Simulation summary

crystal & symmetry & case & method & remark & result \\
\hline
CrSCl & #156 & ultrathin sheet, 1L nanosheet & rVV10 & - & net magnetization 1.00 μ_B/atom \\
LaTaGe & P4/nmm & - & rev-vdW-DF2 & - & average DOS within approximately ±0.4 eV of the Fermi level 0.753 states/eV per atom \\
Ca$_{2}$HfIr$_{3}$ & #194 & - & PET-OMat-S (machine-learned potential) & - & second-order elastic constant C$_{44}$ 30.58 GPa; isotropic Poisson ratio (VRH) 0.336; longitudinal sound speed in the polycrystalline material 4.075 km/s; aggregate shear-wave velocity V$_{S}$ 2.025 km/s; Debye temperature (elastic) 251.1 K \\
In$_{6}$GaSb$_{7}$ & #1 & neutral missing Sb atom (site 1 of 7), 28-atom host supercell & GGA-PBEsol & - & mean outward displacement of first-shell atoms from the defect site -0.263 Å; maximum atomic displacement in the host lattice 1.171 Å \\
rock salt HfC & #225 & Hf-site Ru, on 1 of 16 sublattice sites & r2SCAN+SOC & - & substitution energy 4.51 eV \\
Au$_{3}$Ag$_{3}$Al$_{2}$ & #189 & - & HSE & - & average DOS within approximately ±0.2 eV of the Fermi level 0.188 states/eV per atom \\
Ba$_{3}$NiN$_{2}$O & #123 & neutral missing Ba atom (6-fold site), 28-atom host supercell & HSE & - & theoretical largest E$_{g}$ near the Fermi energy 0.795 eV; theoretical HOMO-LUMO gap 0.000 eV; total magnetic moment per cell 6 μB; largest atomic spin magnetic moment 1.182 μB \\
Ba$_{2}$Ag$_{3}$Se$_{2}$S$_{2}$ & #139 & (100) surface, d$_{slab}$ = 9.5 Å & GGA-PBEsol & - & average nearest-neighbor distance 2.632 Å; slab thickness between the outermost nuclei 8.160 Å; min. internuclear distance 2.397 Å \\
Zn$_{3}$S$_{2}$Se & #186 & Zn-site Cd (next to 3 S and 1 Se), on 1 of 24 sublattice sites & r²SCAN & - & substitution energy 0.37 eV \\
Ga7Al3 & P-1 & neutral O interstitial, 30-atom cell & r²SCAN & doubtful & average DOS within approximately ±0.4 eV of the Fermi level 0.321 states/eV per atom \\
ordered Na$_{0.75}$Li$_{0.25}$S & #21 & - & BLYP & - & average electron effective mass 0.66 m0 \\
ScZrCoGe2 & C2/m & - & PET-OMat-S (machine-learned potential) & - & B$_{0}$ 124 GPa \\
HfZrCTe & P63mc & neutral Te-on-Hf antisite, 32-atom cell & HSE & - & average DOS within approximately ±0.4 eV of the Fermi level 0.227 states/eV per atom \\
Ti$_{4}$RuCoCu$_{2}$ & #99 & neutral Co on the Ti site (next to 1 Co, 5 Cu and 8 Ti), 32-atom host supercell & r²SCAN & - & mean outward displacement of first-shell atoms from the defect site -0.052 Å; maximum atomic displacement in the host lattice 0.178 Å \\
Co$_{8}$Pt & #139 & neutral H interstitial, platinum-rich, 27 atoms/cell & r2SCAN+rVV10 & doubtful: it includes the strain energy of another functional's geometry & E$_{f}$ 0.37 eV \\
SrNiCuSi & #187 & neutral O interstitial, 32-atom supercell, referenced to the pure elements & GGA-PBEsol & - & E$_{f}$ -3.79 eV \\
Nb$_{4}$W$_{3}$ & #166 & (0001) surface, d$_{slab}$ = 13.0 Å & HISS+SOC & - & theoretical energy band gap 0.00 eV \\
Mn$_{2}$Fe$_{4}$PdNi$_{5}$ & #10 & neutral Mn on the Ni site (next to 4 Fe, 4 Mn, 2 Ni and 2 Pd), 24-atom host supercell & GGA-PBEsol & doubtful & average DOS within approximately ±0.4 eV of the Fermi level 1.042 states/eV per atom; spin polarization near the Fermi level 3.42 %; total magnetic moment per cell 32.05 μB; largest atomic spin magnetic moment 2.712 μB \\
Rb2OsF6 & Fm-3m & neutral Os vacancy, 36-atom cell & r2SCAN+D3(BJ)-ATM & - & average DOS within approximately ±0.4 eV of the Fermi level 0.278 states/eV per atom; spin polarization near the Fermi level 81.51 %; total magnetic moment per cell 8 μB; largest atomic spin magnetic moment 1.660 μB \\
Ca$_{2}$LaIn$_{9}$ & #123 & Ca-site Sc, on 1 of 4 sublattice sites & r²SCAN & - & average DOS within approximately ±0.4 eV of the Fermi level 0.471 states/eV per atom \\
Ca3CuIn3Si2 & P-62m & (10-10) surface, 18.7 Å film & HSE03 & doubtful: it includes the strain energy of another functional's geometry & surface energy 0.87 J/m^2 \\
ScAlSe3 & Cmc2_1, no. 36 & - & r2SCAN+D3(BJ) & - & formation energy per atom -1.40 eV atom⁻¹ \\
ZnNbF6 & P312 & (11-20) surface, 12.5 Å film & HSE & - & workfunction 5.28 eV \\
Sr$_{2}$CaAg$_{6}$ & - & thin film exposing the (10$\bar{1}$0) face, ~7 Å thick ({11-20} of the parent hexagonal lattice) & GAM & - & workfunction 3.47 eV \\
NpH2 & Fm-3m & - & HSE & not the ground state & average DOS within approximately ±0.2 eV of the Fermi level 0.376 states/eV per atom; spin polarization near the Fermi level 52.44 %; largest atomic spin magnetic moment 2.825 μB \\
Ta8Nb2C7S & C2/m & middle pair & r²SCAN & - & average DOS within approximately ±0.4 eV of the Fermi level 0.347 states/eV per atom; binding energy E$_{b}$ of the defect pair (negative for attraction) 0.122 eV \\
Y2CrMoCSi2 & Cm & (010) surface, 7.4 Å film & r2SCAN+rVV10 & - & theoretical energy band gap 0.00 eV \\
KNaCuS$_{2}$ & #36 & - & PET-OMAD-S (machine-learned potential) & - & B$_{0}$ 36 GPa \\
SrTiSb$_{2}$ & #166 & (11$\bar{2}$0) surface, d$_{slab}$ = 6.2 Å & GGA-PBEsol & - & surface energy 0.78 J/m^2 \\
Mn2V3O8 & C2/m & - & HSE & - & average DOS within approximately ±0.4 eV of the Fermi level 0.001 states/eV per atom; largest atomic spin magnetic moment 4.347 μB \\
LaPd$_{6}$Bi & #123 & neutral missing La atom, 32-atom supercell, referenced to the pure elements & PET-OMAD-S (machine-learned potential) & - & E$_{f}$ 4.07 eV \\
ordered InP$_{0.25}$Sb$_{0.75}$ & #160 & - & r²SCAN & - & formation energy per atom -0.23 eV atom⁻¹ \\